Calculated properties

| Crystal | Symmetry | Case | Functional | Remark | Result |
|---|---|---|---|---|---|
| Al<sub>2</sub>Cu<sub>2</sub>IrPt | Fmm2 | - | GGA-PBEsol | - | average DOS within approximately ±0.2 eV of the Fermi level 0.506 states/eV per atom |
| Al<sub>3</sub>CuSc<sub>2</sub> | P3m1 | - | N12 | - | average DOS within approximately ±0.2 eV of the Fermi level 0.621 states/eV per atom |
| YPd5Al4 | P4/mmm | on the lattice of ScPd5Al4 | HSE03 | doubtful | average DOS within approximately ±0.2 eV of the Fermi level 0.321 states/eV per atom |
| Pd2Ge | P63/mmc | - | SCAN+rVV10 | - | average DOS within approximately ±0.2 eV of the Fermi level 0.478 states/eV per atom |
| Hf2Pt3Cu3 | Pmmm | - | MS1 | - | average DOS within approximately ±0.2 eV of the Fermi level 0.680 states/eV per atom |
| FeInY | C2/m | pressurized to 2 GPa | r²SCAN | - | average DOS within approximately ±0.2 eV of the Fermi level 0.689 states/eV per atom; degree of spin polarisation around E<sub>F</sub> -15.50 %; largest local magnetic moment (spin contribution) 1.589 μB |
| Al<sub>7</sub>Ti<sub>3</sub> | C2/m | ε<sub>biax</sub> = -3.6% in the (001) plane | optB88-vdW | - | average DOS within approximately ±0.2 eV of the Fermi level 0.467 states/eV per atom |
| CuGa<sub>2</sub>NiZn<sub>4</sub> | P4/mmm | - | MGGAC | - | average DOS within approximately ±0.2 eV of the Fermi level 0.315 states/eV per atom |
| RuTa | P4/mmm | - | TM | - | average DOS within approximately ±0.2 eV of the Fermi level 0.982 states/eV per atom; mean Fermi velocity ⟨v<sub>F</sub>⟩ 4.847 10⁵ m/s |
| AuBTi | P-3m1 | - | r²SCAN | - | average DOS within approximately ±0.2 eV of the Fermi level 0.383 states/eV per atom |
| Cu<sub>5</sub>Ti | F-43m | uniaxially strained by +0.5% along [110] | HISS | - | average DOS within approximately ±0.2 eV of the Fermi level 0.452 states/eV per atom; ΔE vs. the undeformed cell 0.176 meV per atom; uniaxial tensile stress (negative in compression) 0.883 GPa |
| In<sub>4</sub>V<sub>5</sub> | I4/mmm | - | MS-PBEl | - | average DOS within approximately ±0.2 eV of the Fermi level 0.549 states/eV per atom |